Calculated properties

MoSSe [Pm], nanosheet, thickness 1 layer; PBE+D3(BJ) (remark: doubtful); electron effective mass m*: 0.55 m0
alpha-cristobalite silicon dioxide [P41212]; r²SCAN; electron effective mass m*: 0.53 m0; vs experimental value: SiO2 (amorphous): electron mass 0.5 m_e (film, tunnelling effective mass, thermally grown thin oxide, Fowler-Nordheim tunnelling)
GaAlO3 [R32]; mBJ; electron effective mass m*: 0.39 m0
In2AlAs2Sb [P3m1]; MS2; electron effective mass m*: 0.03 m0
Sn2Ge2Se2TeS [Pm]; rVV10; electron effective mass m*: 0.29 m0
W2Mo2TeS3Se4 [Pm]; PBE+D3(BJ) (remark: doubtful); electron effective mass m*: 0.68 m0
Al3InGaAs5 [Pm]; PBEsol; electron effective mass m*: 0.07 m0
BiSb3SSe5 [Cm]; PBE+D3(BJ); electron effective mass m*: 0.14 m0
Zn2ScInAl2O8 [C2/m]; r²SCAN; electron effective mass m*: 0.33 m0
Zn5S4Te [I-4m2]; PBE; electron effective mass m*: 0.14 m0
CdZn3O4 [Pm]; PBEsol (remark: doubtful: the gap is so narrow that the bands may be inverted); electron effective mass m*: 0.07 m0
HfTi2SiO8 [Pm]; r²SCAN; electron effective mass m*: 1.23 m0
ZnCdTi2O6 [R3]; PBE; electron effective mass m*: 2.46 m0
CdZn3Se2Te2 [Cmm2]; PBE; electron effective mass m*: 0.07 m0
NaBiZr2O6 [C2/m]; PBE; electron effective mass m*: 1.54 m0
SnGe2Si9 [Cm]; PBEsol (remark: doubtful: the gap is so narrow that the bands may be inverted); electron effective mass m*: 0.27 m0